Computed values

Q: What does RPBE give for bulk diffusion of Co in fcc Cu (remark: the same calculation in r2SCAN missed its lab check)?
A: The energy of substitutional Co above the most favourable Co configuration there is 0.00 eV and the energy of the Co_Cu–v_Cu pair above the most favourable Co configuration there is 1.00 eV.